CaMnIrO4 (P2/m)
functional: DFT (PBEsol)
net magnetization: 0.57 μB/atom

Cu3Au-type SnPt₃, Co_{Pt} center, 1 in 24
functional: r2SCAN meta-GGA
density of electronic states g(E) within roughly 0.4 eV on either side of the Fermi level: 0.322 states/eV per atom
spin polarization around the Fermi energy: -20.62 %
max. atomic spin moment m_s: 2.007 μ_B

tetragonal Ag₂Au₂La (I4/mmm), (100)-oriented surface, 8.0 Å film
functional: r2SCAN meta-GGA
remark: doubtful
density of electronic states g(E) within roughly 0.2 eV on either side of the Fermi level: 0.436 states/eV per atom

monoclinic AgCoLa₂ (P2₁/m), (010)-oriented surface, 6.7 Å film
functional: HSE06 hybrid DFT
work function: 2.64 eV

wolframite-type iron vanadate (P2/c), Vac_{Fe}× center, 24-atom cell
functional: r2SCAN+rVV10
remark: not the ground state
net magnetic moment of the simulation cell (spin only): 12 μ_B
max. atomic spin moment m_s: 3.913 μ_B

monoclinic Zn₃BeSeTe₃ (Cm), (010)-oriented surface, 4.1 Å film
functional: HSE06 hybrid DFT
average nearest-neighbor distance: 2.376 Å
slab thickness d between the centres of the outermost atoms: 3.530 Å
minimum nearest-neighbour distance: 2.152 Å

triclinic Ti₃Te₅ (P1̄), S_{Te} center (site 4 of 5), 1 in 20
functional: HSE03
density of electronic states g(E) within roughly 0.4 eV on either side of the Fermi level: 0.497 states/eV per atom

tetragonal Cr₅Mo₄ (I4/mmm)
functional: DFT (PBEsol)
min. optical phonon freq. at Γ (imag. as negative): 150.4 cm-1

V7Ni (I4/mmm), Mn substituting for Ni, 1 in 4
functional: HSE06 hybrid DFT
remark: doubtful: it includes the strain energy of another functional's geometry
substitution energy: 1.03 eV

PtNi2Cu4 (R3m)
functional: EAM (force field)
shear modulus (VRH average): 54.81 GPa
Young's modulus (Voigt–Reuss–Hill average): 145.5 GPa
stiffness matrix element C11: 235.5 GPa
stiffness matrix element C12: 106.5 GPa
stiffness matrix element C13: 81.28 GPa
stiffness matrix element C33: 254.5 GPa

tetragonal Al₂MnFe (P4/mmm), Ni_{Fe} center, 1 in 8
functional: GAM
remark: doubtful: it includes the strain energy of another functional's geometry
substitution energy: -1.97 eV

wolframite-type InVO4 (P2/c), Al substituting for In, 1 in 4
functional: SOGGA11
remark: doubtful: it includes the strain energy of another functional's geometry
substitution energy: -2.75 eV

tetragonal MoW₄Nb₅ (P4/mmm)
functional: PBEsol+DMFT
calculated energy gap: 0.00 eV

tetragonal Ti₆C₂N (P4₂/mnm), (100)-oriented surface, 7.4 Å film
functional: HISS
remark: doubtful: it includes the strain energy of another functional's geometry
surface energy: 3.02 J/m2

rhombohedral Mn₂InScO₆ (R3), Ge_{In} center, 1 in 4
functional: WC
net magnetic moment of the simulation cell (spin only): 33 μ_B
max. atomic spin moment m_s: 4.281 μ_B

tetragonal AlAgRuTi (I4̄m2)
functional: BEEF-vdW
remark: doubtful: it includes the strain energy of another functional's geometry
heat of formation: -0.22 eV/atom

tetragonal TaTi₂Ge (P4/mmm), (110)-oriented surface, 9.4 Å film
functional: DFT (PBEsol)
surface energy: 1.99 J/m2

In₂PSb, (110) film, about 9 Å thick, with As for the outermost P
functional: PBEsol+D3
EA: 3.73 eV

BaRh2GaAs (I4mm)
functional: r2SCAN+SOC
density of electronic states g(E) within roughly 0.2 eV on either side of the Fermi level: 0.266 states/eV per atom

tetragonal Zn₂La₃Sr (P4/mmm), (101)-oriented surface, 14.5 Å film
functional: HSE06 hybrid DFT
work function: 2.99 eV

Y3Cu4Si4 (C2/m)
functional: WC
density of electronic states g(E) within roughly 0.4 eV on either side of the Fermi level: 0.249 states/eV per atom

YGe3 (Cmcm), (100) surface, 10.0 Å film
functional: HSE06 hybrid DFT
work function: 4.18 eV

tetragonal Al₅AgCo₄ (P4/mmm), (110)-oriented surface, 8.0 Å film
functional: PET-OMat-S (machine-learned potential)
surface energy: 1.79 J/m2

PtAu5Cu6 (Immm)
functional: DFT (PBEsol)
density of electronic states g(E) within roughly 0.4 eV on either side of the Fermi level: 0.267 states/eV per atom

Nb2PtGa3 (P63/mmc)
functional: PET-MAD-S 1.6 (machine-learned potential)
stiffness matrix element C44: 65.27 GPa
ν_VRH: 0.293
polycrystalline longitudinal elastic wave velocity v_l: 5.086 km/s
speed of sound (shear waves, polycrystal): 2.752 km/s
Debye temperature derived from elastic moduli: 366.0 K

Sr2IrZn (R3m), (11-20) surface, 19.5 Å film
functional: HSE06 hybrid DFT
remark: doubtful: it includes the strain energy of another functional's geometry
surface energy: 0.68 J/m2

monoclinic Nb₂B₃ (C2/c), Ga_{B} center (site 1 of 3), 1 in 30
functional: MACE-MPA-0 (machine-learned potential)
substitution energy: 3.40 eV

Cu2CdSiS4 (Pmn21), Hf substituting for Cu, 1 in 8
functional: HSE06 hybrid DFT
remark: doubtful: it includes the strain energy of another functional's geometry
substitution energy: 2.00 eV

monoclinic In₈Te₂Se₃S₃ (Cm), sheet, 1 layer
functional: HISS
calculated energy gap: 2.28 eV

trigonal SbS (P3̄m1), Sb_{S}× center (site 3 of 3), 36-atom cell
functional: r2SCAN+D3(BJ)
remark: doubtful: the moment doesn't fit the electron count, so bands are partly filled on this k-mesh
net magnetic moment of the simulation cell (spin only): 0.556 μ_B
max. atomic spin moment m_s: 0.032 μ_B

hexagonal Pd₃Pt (P6̄m2)
functional: r2SCAN meta-GGA
mean atomic volume: 15.0 Å³ per atom

K2CaBr4 (C2/m)
functional: DFT-LDA
reciprocal of the direction-averaged inverse hole effective mass: 0.950 m₀
shear modulus (VRH average): 10.18 GPa
Young's modulus (Voigt–Reuss–Hill average): 26.04 GPa
ν_VRH: 0.278
polycrystalline longitudinal elastic wave velocity v_l: 3.099 km/s